DFT results

When an O atom (bonded to C) of intact adsorbed CO2 on fluorinated monoclinic HfO<sub>2</sub>(001) with 7.6 × 10¹⁴ bridging F atoms/cm² (coverage 0.95 per nm²) is calculated with r2SCAN ΔSCF on r2SCAN+rVV10 geometries (remark: its lab check passed, but had no case like this; one of several forms of this termination; the surface is metastable, as it has a lower form), the initial-state contribution to the O 1s core-level shift relative to the substrate peak is 2.44 eV.

When an O atom (bonded to 1 Zn at 1.91 Å and 2 In at 2.04 to 2.14 Å; 5.2 Å from the defect's centre; 5.3 Å into the amorphous InGaZnO4 from the interface) at a Ga vacancy with added 2 H (charge +2; spin moment 1 μB; 2.3 Å into the amorphous InGaZnO4 from the interface) in a stack of a-HfO<sub>2</sub>-coated a-InGaZnO<sub>4</sub> is calculated with PBEsol ΔSCF on HSE06 geometries (remark: atoms' shifts narrowly missed their lab check; one small model of the interface; includes a wider rearrangement of the stack; atoms move off their sites), the initial-state component of the O 1s CLS vs. the same atom in the defect-free cell is 0.03 eV and the contribution of final-state screening to the oxygen 1s XPS shift compared with the same atom without the defect is -0.02 eV.

We ran r2SCAN ΔSCF on r2SCAN+rVV10 geometries on an O atom (in C4H10AlO4; bonded to 2 O) of the adsorbed product of the step O-AlMe(OiPr)* + O3 → O-AlMe(OCMe2-OOOH)* (earlier: AlMe2(OiPr) monomer binds at O-H and loses Me as CH4) on hydroxylated α-Al2O3(0001), with 15.3 bridging OH per nm² (coverage 0.73 per nm²) (remark: not checked against measurements; the product may have lower forms) and found that its initial-state part of the O 1s shift (relative to O bonded to 2 O in gaseous O3) is -6.17 eV.

We ran r2SCAN ΔSCF on r2SCAN+rVV10 geometries on an O atom (in C12H9Co2O6; bonded to C; one of 3 alike) of reacted dicobalt hexacarbonyl tert-butylacetylene (split into C12H9Co2O6 (on N and Si) and H (on N)) on clean β-Si<sub>3</sub>N<sub>4</sub>(0001) surface (coverage 0.67 per nm²) (remark: not checked against measurements; the surface is metastable, as it has a lower form; other products may be lower) and found that its initial-state part of the O 1s shift (relative to O bonded to C in gaseous CCTBA) is 0.02 eV.

We ran r2SCAN ΔSCF on r2SCAN+rVV10 geometries on a surface O atom (bonded to Si, and to Sb of the adsorbate; 0.3 Å below the adsorbate-free surface's top heavy atom) beside the adsorbed product of the step O-Sb(OEt)2* + H2O → O-Sb(OH)(OEt)* + EtOH (earlier: Sb(OEt)3 binds at O-H and loses OEt as EtOH) on α-cristobalite SiO<sub>2</sub>(101) slab with single (Q3) silanols at a coverage of 4.9 nm⁻² (coverage 0.61 per nm²) (remark: its lab check passed, but had no case like this; the product may have lower forms) and found that its initial-state contribution to the O 1s core-level shift relative to the substrate peak is -0.11 eV.